Simulation summary

1. tetragonal Ba$_2$TiSnO$_6$ (P4/mmm), uniaxially strained by +3% along [001]: rigid-ion Morse (force field) total energy per atom referenced to zero strain 6.019 meV atom⁻¹, stress along the uniaxial loading direction (positive for tension) 4.648 GPa
2. wurtzite LiF (P63mc), -1% biaxial strain in the (0001) plane: WC total energy per atom referenced to zero strain 0.510 meV atom⁻¹, half-trace of the in-plane stress tensor (compression negative) -0.798 GPa
3. wurtzite InN (P6$_3$mc), under biaxial strain of +1.5% in the (0001) plane: GFN1-xTB (tight binding) total energy per atom referenced to zero strain 3.179 meV atom⁻¹, half-trace of the in-plane stress tensor (compression negative) 1.932 GPa
4. trigonal MnFe$_2$ (P$\bar{3}$m1), biaxially strained by +1.5% in the (10$\bar{1}$0) plane, cell otherwise fixed: MEAM (force field) total energy per atom referenced to zero strain 5.945 meV atom⁻¹, half-trace of the in-plane stress tensor (compression negative) 5.133 GPa
5. InNaO (P4/mmm), +1.5% biaxial strain in the (001) plane, other dimensions held: CHGNet 0.3.0 (machine-learned potential) total energy per atom referenced to zero strain 1.816 meV atom⁻¹, half-trace of the in-plane stress tensor (compression negative) 1.041 GPa
6. hexagonal ZnS, uniaxially strained by +0.8% along [11$\bar{2}$0]: DFT (LDA) total energy per atom referenced to zero strain 0.345 meV atom⁻¹, stress along the uniaxial loading direction (positive for tension) 0.701 GPa
7. orthorhombic TiGeO$_4$ (Cmmm), biaxially strained by +1% in the (010) plane, cell otherwise fixed: DFT (PBE) total energy per atom referenced to zero strain 3.675 meV atom⁻¹, half-trace of the in-plane stress tensor (compression negative) 5.594 GPa
8. tetragonal ReMoO$_6$ (P4/mmm), under biaxial strain of -1% in the (001) plane: CHGNet 0.3.0 (machine-learned potential) total energy per atom referenced to zero strain 4.576 meV atom⁻¹, half-trace of the in-plane stress tensor (compression negative) -5.404 GPa
9. monoclinic Ti$_3$W$_3$C$_5$ (Cm), under biaxial strain of +1.6% in the (001) plane: PET-OMat-S (machine-learned potential) total energy per atom referenced to zero strain 7.594 meV atom⁻¹, half-trace of the in-plane stress tensor (compression negative) 6.789 GPa
10. rhombohedral Ru$_4$Ge$_3$C (R3), uniaxially strained by +0.5% along [0001]: revTPSS total energy per atom referenced to zero strain 0.282 meV atom⁻¹, stress along the uniaxial loading direction (positive for tension) 1.414 GPa
11. orthorhombic SrHgPBr (Pmm2), uniaxially strained by -2% along [010]: revPBE+D3(BJ) total energy per atom referenced to zero strain 1.446 meV atom⁻¹, stress along the uniaxial loading direction (positive for tension) -0.781 GPa
12. orthorhombic MgSiN$_2$ (Pna2$_1$), +2% strain along the [100] axis, no transverse cell relaxation: SevenNet-0 (machine-learned potential) total energy per atom referenced to zero strain 3.927 meV atom⁻¹, stress along the uniaxial loading direction (positive for tension) 5.732 GPa
13. 1T-HfS2 (P-3m1), -3% biaxial strain in the (0001) plane: PET-MAD-S 1.6+D3(BJ) (machine-learned potential) total energy per atom referenced to zero strain 22.33 meV atom⁻¹, half-trace of the in-plane stress tensor (compression negative) -5.527 GPa
14. hexagonal Hf$_6$NiSb$_2$ (P$\bar{6}$2m), under biaxial strain of +1% in the (0001) plane: PET-OMat-S (machine-learned potential) total energy per atom referenced to zero strain 2.363 meV atom⁻¹, half-trace of the in-plane stress tensor (compression negative) 1.875 GPa
15. InAlAsSb (Pmm2), +2.4% biaxial strain in the (001) plane, other dimensions held: DFT (PBE) total energy per atom referenced to zero strain 10.26 meV atom⁻¹, half-trace of the in-plane stress tensor (compression negative) 2.389 GPa
16. rhombohedral PbFe$_2$SnO$_6$ (R3), applied [1$\bar{1}$00]–[11$\bar{2}$0] shear of +6.75%: PET-OMat-S (machine-learned potential) total energy per atom referenced to zero strain 11.05 meV atom⁻¹, shearing stress 4.161 GPa
17. cubic KTaO$_3$, under biaxial strain of -1% in the (001) plane: PET-OMat-S (machine-learned potential) total energy per atom referenced to zero strain 3.834 meV atom⁻¹, half-trace of the in-plane stress tensor (compression negative) -4.826 GPa
18. pyrophanite (MnTiO$_3$) (R$\bar{3}$), applied [1$\bar{1}$00]–[11$\bar{2}$0] shear of +2.25%: rigid-ion Morse (force field) total energy per atom referenced to zero strain 1.608 meV atom⁻¹, shearing stress 2.034 GPa
19. Pt2AgCu5 (Cmmm), -1.5% biaxial strain in the (010) plane: DFT (PBEsol) total energy per atom referenced to zero strain 3.322 meV atom⁻¹, half-trace of the in-plane stress tensor (compression negative) -2.529 GPa
20. rhombohedral BiSb$_3$SeTe$_5$ (R3m), under biaxial strain of +1% in the (0001) plane: MACE-MPA-0+D3(BJ) (machine-learned potential) total energy per atom referenced to zero strain 1.059 meV atom⁻¹, half-trace of the in-plane stress tensor (compression negative) 0.539 GPa
21. tetragonal Ca$_4$ZnO$_5$ (I4/mmm), uniaxially strained by +3% along [001]: rigid-ion Morse (force field) total energy per atom referenced to zero strain 7.910 meV atom⁻¹, stress along the uniaxial loading direction (positive for tension) 6.158 GPa
22. antifluorite K$_2$Te, applied [001]–[110] shear of +2.25%: PET-MAD-S 1.6+D3(BJ) (machine-learned potential) total energy per atom referenced to zero strain 0.399 meV atom⁻¹, shearing stress 0.140 GPa
23. AlAsS2Se2 (P-4), +2% uniaxial strain along [110], other dimensions held: PBE+D3(BJ) total energy per atom referenced to zero strain 0.877 meV atom⁻¹, stress along the uniaxial loading direction (positive for tension) 0.615 GPa
24. hexagonal V$_3$Pb (P6$_3$/mmc), under biaxial strain of -1% in the (0001) plane: PET-OMat-S (machine-learned potential) total energy per atom referenced to zero strain 1.982 meV atom⁻¹, half-trace of the in-plane stress tensor (compression negative) -1.965 GPa